Crystal	Symmetry	Case	Theory	Remark	Ionization potential (IP) [eV]
Cd2Ge2As3P	C2	(101) surface	DFT-r2SCAN	-	5.2
RbBiO2(010) slab	C2/c, no. 15	-	DFT-r2SCAN	-	3.9
ZnGa2GeN4(102) slab	I-42m, no. 121	-	DFT-r2SCAN	-	5.6
LiNi2O4(110) slab	Imma, no. 74	-	DFT-r2SCAN	-	6.1
Bi3TeS6(10-1) slab	P-1, no. 2	-	r2SCAN+rVV10	-	5.3
AgCd2AlS4(101) slab	I-42m, no. 121	-	r2SCAN+rVV10	-	6.1
CdAl2GeN4(010) slab	Pmn21, no. 31	-	DFT-r2SCAN	-	5.0
Ca3C3Cl2(130) slab	Cmcm, no. 63	-	r2SCAN+rVV10	-	3.3
Lu(SeO3)F	P21/m	(010) surface	DFT-r2SCAN	-	7.0
CuMgInTe3(101) slab	C2221, no. 20	-	r2SCAN+rVV10	-	5.1
monoclinic yttria(20-1) slab	C2/m, no. 12	-	DFT-r2SCAN	-	6.4
K8Ag8YBi7Cl40(102) slab	P-1, no. 2	-	DFT-r2SCAN	-	6.3
CsEr2Ag3Te5(010) slab	Cmcm, no. 63	-	r2SCAN+rVV10	4f levels left out	3.2
KNaMg3O4(10-1) slab	P-1, no. 2	-	DFT-r2SCAN	-	3.3
tetragonal thallium indium diselenide(110) slab	-	-	r2SCAN+rVV10	-	4.6
K2NaInSb2(010) slab	Cmce, no. 64	-	DFT-r2SCAN	-	2.5
Lu2Zr2O7(111) slab	C2/m, no. 12	-	DFT-r2SCAN	-	6.3
Cu2V2O7	Fdd2	(110) surface	DFT-r2SCAN	-	7.6
La2(CN2)3	C2/c	(21-1) surface	DFT-r2SCAN	-	6.1
Ca2CdAs2(130) slab	Cmc21, no. 36	-	DFT-r2SCAN	-	3.7
BaSrBi3(110) slab	Pnna, no. 52	-	r2SCAN+rVV10	-	3.5
indium arsenate (InAsO4)	Cmcm, no. 63	(112)-oriented surface	DFT-r2SCAN	-	8.0
Rb2Nb3F9(001) slab	C2/m, no. 12	-	DFT-r2SCAN	-	3.9
SbAsSe3	P21/c	(010) surface	r2SCAN+D4	-	5.5
Ba2Zr3S8(100) slab	C2/m, no. 12	-	r2SCAN+rVV10	-	4.7
YSb3Se6(001) slab	P21/m, no. 11	-	r2SCAN+rVV10	-	5.5
orthorhombic lanthanum indate(121) slab	-	-	DFT-r2SCAN	-	6.0
CaYF5(100) slab	C2/c, no. 15	-	DFT-r2SCAN	-	8.8
beryllium aluminate (BeAl2O4)	Pnma, no. 62	(121)-oriented surface	DFT-r2SCAN	-	7.2
AgZn2GaSe4	I-42m	(102) surface	DFT-r2SCAN	-	5.8
GaB15As8P8(001) slab	C2, no. 5	-	DFT-r2SCAN	-	4.8
potassium hexafluorouranate(IV) (K2UF6)	P-62m, no. 189	(10-10)-oriented surface	r2SCAN+rVV10	-	3.9